Simulation summary

1. *TiI₂ → *TiI + *I on the Si/Ti-terminated Ti₅Si₃(0001) facet: rev-vdW-DF2 breaking Ti-I bond distance at the TS 2.92 Å, magnitude of the TS imaginary frequency with the slab atoms held fixed 15 cm-1, Q_ads^TS (Bader, net) -0.02 e, ZPVE correction to the forward barrier height 0.00 eV